DFT results

## Ta3Ga in P42/n
r²SCAN results
energy cost of the most favourable interchange of two atoms of different species: 2.55 eV